Simulation summary

## Si28B24N54C8H10 model of amorphous SiBCN with 8 at.% hydrogen, reaction B-C + HBr → B-Br + H-C of one molecule with one B-C bond, at one 1.55 Å bond picked as typical, with the attacked B bonded to 2 N and 1 C, and the leaving C to 2 B and 2 Si at angles of 99°, 111° and 118° to the bond, in the product
r2SCAN+rVV10 results
remark: the glass is a bond-switching model; the molecule splits at another bond first
Bader atomic charge Q of the attacked boron centre: 2.12 e
Bader charge on the leaving C atom: -2.12 e
Bader charge of the bromine from the molecule: -0.62 e
Bader charge on the transferred H atom: 0.00 e